Simulation summary

Crystal	Symmetry	Functional	Result
MgTi2C	P63/mmc	PBEsol	elastic stiffness constant C33 187.4 GPa; elastic stiffness constant C44 8.33 GPa; Poisson's ratio (Hill) 0.342
MgSc₂SnO₆	P-3m1	PBEsol	elastic stiffness constant C33 125.5 GPa; elastic stiffness constant C44 47.04 GPa; Poisson's ratio (Hill) 0.335; longitudinal acoustic velocity (polycrystalline average) 6.444 km/s; transverse sound velocity vt of the polycrystalline aggregate 3.214 km/s; Debye temperature from elastic constants 465.5 K
WVO4	I41md	HSE06	elastic stiffness constant C33 416.0 GPa; elastic stiffness constant C44 134.6 GPa; Poisson's ratio (Hill) 0.293
Sc3Zn4Si2	P-62m	HSE06	elastic stiffness constant C33 180.0 GPa; elastic stiffness constant C44 95.89 GPa; Poisson's ratio (Hill) 0.184; longitudinal acoustic velocity (polycrystalline average) 6.358 km/s; transverse sound velocity vt of the polycrystalline aggregate 3.957 km/s; Debye temperature from elastic constants 508.0 K
Co₂GaGe₂	P-3m1	LDA	elastic stiffness constant C33 350.9 GPa; elastic stiffness constant C44 61.04 GPa; Poisson's ratio (Hill) 0.319; longitudinal acoustic velocity (polycrystalline average) 5.445 km/s; transverse sound velocity vt of the polycrystalline aggregate 2.808 km/s; Debye temperature from elastic constants 398.1 K
MoPd₇	I4/mmm	PBEsol	elastic stiffness constant C33 288.3 GPa; elastic stiffness constant C44 107.9 GPa; Poisson's ratio (Hill) 0.327; longitudinal acoustic velocity (polycrystalline average) 5.256 km/s; transverse sound velocity vt of the polycrystalline aggregate 2.663 km/s; Debye temperature from elastic constants 363.9 K
Nb5Cr4Al	P4/mmm	PBEsol	elastic stiffness constant C33 274.8 GPa; elastic stiffness constant C44 39.33 GPa; Poisson's ratio (Hill) 0.376; longitudinal acoustic velocity (polycrystalline average) 5.883 km/s; transverse sound velocity vt of the polycrystalline aggregate 2.627 km/s; Debye temperature from elastic constants 359.4 K
Mo₅Ag₂	I4/mmm	PBEsol	elastic stiffness constant C33 174.0 GPa; elastic stiffness constant C44 92.46 GPa; Poisson's ratio (Hill) 0.360
TiZrO	P3m1	HSE06	elastic stiffness constant C33 340.7 GPa; elastic stiffness constant C44 116.3 GPa; Poisson's ratio (Hill) 0.245; longitudinal acoustic velocity (polycrystalline average) 7.434 km/s; transverse sound velocity vt of the polycrystalline aggregate 4.319 km/s; Debye temperature from elastic constants 593.0 K
IrGa₄Al	I4/mcm	HSE06	elastic stiffness constant C33 270.3 GPa; elastic stiffness constant C44 20.19 GPa; Poisson's ratio (Hill) 0.331
TiNiGe	P-62m	PBEsol	elastic stiffness constant C33 260.5 GPa; elastic stiffness constant C44 114.9 GPa; Poisson's ratio (Hill) 0.288
RbK2OCl	P4/mbm	r2SCAN	elastic stiffness constant C33 51.31 GPa; elastic stiffness constant C44 10.15 GPa; Poisson's ratio (Hill) 0.270; longitudinal acoustic velocity (polycrystalline average) 3.799 km/s; transverse sound velocity vt of the polycrystalline aggregate 2.133 km/s; Debye temperature from elastic constants 233.0 K
Hf₂TiSi₂	P4/mbm	r2SCAN	elastic stiffness constant C33 238.2 GPa; elastic stiffness constant C44 137.9 GPa; Poisson's ratio (Hill) 0.211; longitudinal acoustic velocity (polycrystalline average) 5.802 km/s; transverse sound velocity vt of the polycrystalline aggregate 3.511 km/s; Debye temperature from elastic constants 448.4 K
shandite-type Pd₃Tl₂S₂	-	r2SCAN	elastic stiffness constant C33 90.74 GPa; elastic stiffness constant C44 19.29 GPa; Poisson's ratio (Hill) 0.380; longitudinal acoustic velocity (polycrystalline average) 2.964 km/s; transverse sound velocity vt of the polycrystalline aggregate 1.305 km/s; Debye temperature from elastic constants 161.0 K
Zr₄GaSnC₂	P-6m2	PBEsol	elastic stiffness constant C33 249.1 GPa; elastic stiffness constant C44 97.08 GPa; Poisson's ratio (Hill) 0.222; longitudinal acoustic velocity (polycrystalline average) 6.179 km/s; transverse sound velocity vt of the polycrystalline aggregate 3.695 km/s; Debye temperature from elastic constants 472.6 K
Y₃Pt₂Ni	P4/mmm	PBEsol	elastic stiffness constant C33 173.8 GPa; elastic stiffness constant C44 39.46 GPa; Poisson's ratio (Hill) 0.335